## Y2Cu4ZnSi3 (P-4m2)
r²SCAN results
D(E_F): 0.30 per eV per atom

## YAg6Al6 (Immm)
r²SCAN results
D(E_F): 0.25 per eV per atom

## Y2MgRuC (P4/mmm)
r²SCAN results
D(E_F): 0.31 per eV per atom

## BaMg2AgGa (I4mm)
r²SCAN results
D(E_F): 0.69 per eV per atom